Computed values

PW6B95-D3(BJ)//ωB97X-D3(BJ) predicts that the gas-phase protolysis SiH3N(CH3)2 + HCl → SiH2ClN(CH3)2 + H2 (remark: the same calculation in ωB97M-V missed its lab check on activation energies) has an activation enthalpy ΔH‡ at 298 K for the singlet pathway from isolated reactants of 102.6 kJ mol⁻¹.
CCSD(T)//PBE0-D3(BJ) predicts that the gas-phase reaction PH2(hmds) → PH + SiMe3(NHSiMe3) (hmds: bis(trimethylsilyl)amido) (remark: not checked against measurements; the products need a change of spin) has a ΔH‡_298K for a single step of 225.0 kJ mol⁻¹.
r2SCAN-D4//PBE0-D3(BJ) predicts that the gas-phase reaction Zn(OMe)2 + H2S → Zn(OMe)(SH) + MeOH (remark: not checked against measurements; the reactants first form a complex; the barrier from the reactants' complex may be much higher) has a ΔH‡ (298 K), one step, relative to separated reactants of -33.9 kJ mol⁻¹.
r2SCAN-D4//ωB97X-D3(BJ) predicts that the gas-phase protolysis Ru(dmpd)2 + HCOOH → Ru(HCOO)(dmpd) + Hdmpd (Hdmpd: 2,4-dimethyl-1,3-pentadiene, dmpd: 2,4-dimethylpentadienyl) (remark: the same calculation in ωB97M-V missed its lab check on activation energies; the saddle lies below the separated products; part of the path wasn't followed, so the barrier may be higher) has an activation enthalpy ΔH‡ at 298 K for the singlet pathway from isolated reactants of 15.9 kJ mol⁻¹.
CCSD(T)//PBE0-D3(BJ) gives the gas-phase reaction Si(OMe)3(OEt) → SiH(OMe)3 + MeCHO (remark: not checked against measurements) a ΔH‡_298K for a single step of 310.0 kJ mol⁻¹.
ωB97M-V//PBE0-D3(BJ) predicts that the gas-phase reaction Y(iPr-fmd)3 + NH3 → Y(NH2)(iPr-fmd)2 + HiPr-fmd (iPr-fmd: N,N'-diisopropylformamidinato) (remark: not checked against measurements; the saddle lies below the separated products; the barrier from the reactants' complex may be much higher) has a ΔH‡ (298 K), one step, relative to separated reactants of 5.6 kJ mol⁻¹, a Gibbs free energy of activation at 298 K and 1 bar (one step, relative to separated reactants) of 50 kJ mol⁻¹, a Gibbs free energy of activation at 500 K and 1 bar (one step, relative to separated reactants) of 79 kJ mol⁻¹ and a Gibbs free energy of activation at 700 K and 1 bar (one step, relative to separated reactants) of 107 kJ mol⁻¹.
PBE0-D3(BJ)//ωB97X-D3(BJ) predicts that the gas-phase ligand exchange Rh(acac)3 + AlH3 → RhH(acac)2 + AlH2(acac) (acac: acetylacetonate) (remark: not checked against measurements) has an activation enthalpy ΔH‡ at 298 K for the singlet pathway from isolated reactants of 33.6 kJ mol⁻¹.
ωB97M-V//ωB97X-D3(BJ) (ωB97X-V for some structures) predicts that the gas-phase silylation Ni(acac)2 + SiH4 → Ni(SiH3)(acac) + Hacac (Hacac: acetylacetone (enol), acac: acetylacetonate) (remark: not checked against measurements; the saddle lies below the separated products; a ground state's spin is unsure) has an activation enthalpy ΔH‡ at 298 K for the triplet pathway from isolated reactants of 140.9 kJ mol⁻¹.
PBE0-D3(BJ)//ωB97X-D3(BJ) gives the gas-phase protolysis MoO2Br2 + (CH3)3CNH2 → MoO2((CH3)3CNH)Br + HBr (remark: the same calculation in ωB97M-V missed its lab check on activation energies) an activation enthalpy ΔH‡ at 298 K for the singlet pathway from isolated reactants of 25.0 kJ mol⁻¹.
ωB97M-V//PBE0-D3(BJ) in PySCF predicts that the gas-phase reaction Al(iPr-amd)Cl2 → Al(CH3)Cl2 + CH3CH(CH3)NCNCH(CH3)CH3 (iPr-amd: N,N'-diisopropylacetamidinate) (remark: this method missed its lab check on main-group barriers; the saddle lies below the separated products; a bond opens before this saddle, over an unknown barrier) has an activation enthalpy ΔH‡ at 298 K, one step of 256.5 kJ mol⁻¹.
PBE0-D3(BJ)//ωB97X-D3(BJ) gives the gas-phase reaction Si(CH3)3(NHSi(CH3)3) + cyclo[NHSiH2NHSiH2] → Si(CH3)3(NHSiH2NHSiH2NHSi(CH3)3) (second reactant: a molecular model of a silazane ring of two Si; surface modeled: silicon nitride) (remark: not checked against measurements; a structure keeps a stray imaginary mode) an activation enthalpy ΔH‡ at 298 K for the singlet pathway from isolated reactants of 66.1 kJ mol⁻¹.
PBE0-D3(BJ) predicts that the gas-phase reaction RuCpEt(CO)2 + H2O → RuEt(OH)(CO)2 + CpH (remark: not checked against measurements; the saddle lies below the separated products; the barrier from the reactants' complex may be much higher) has a ΔH‡ (298 K), one step, relative to separated reactants of 126.8 kJ mol⁻¹ and an entropy change from separated reactants to the transition state of one step (298 K, 1 bar) of -147 J/(mol K).
ωB97M-V//ωB97X-D3(BJ) predicts that the gas-phase reaction HfCpCl3 + cyclo[OSiH2OSiH2] → Hf(OSiH2OSiH2Cl)CpCl2 (second reactant: a molecular model of a siloxane ring of two Si; surface modeled: silica) (remark: not checked against measurements) has an activation enthalpy ΔH‡ at 298 K for the singlet pathway from isolated reactants of -41.5 kJ mol⁻¹.
PBE0-D3(BJ) predicts that the gas-phase reaction CoI2 + SiH4 → CoHI + SiH3I (remark: not checked against measurements; the saddle lies below the separated products; spin-orbit coupling is treated only roughly; oxidative addition wasn't searched) has a ΔH‡ (298 K), one step, relative to separated reactants of 67.4 kJ mol⁻¹ and an entropy change from separated reactants to the transition state of one step (298 K, 1 bar) of -116 J/(mol K).
PW6B95-D3(BJ)//ωB97X-D3(BJ) predicts that the gas-phase formation of SiBr₃NHNH₂ and HBr from SiBr₄ and N₂H₄ by protonolysis (remark: the same calculation in ωB97M-V missed its lab check on activation energies) has an activation enthalpy ΔH‡ at 298 K for the singlet pathway from isolated reactants of 35.8 kJ mol⁻¹.
PBE0-D3(BJ) gives the gas-phase reaction SnH3(NEt2) → SnH3(NHEt) + C2H4 (remark: not checked against measurements) a ΔH‡_298K for a single step of 250.6 kJ mol⁻¹ and a single-step entropy of the transition state relative to the reactants at 298 K and 1 bar of 0 J/(mol K).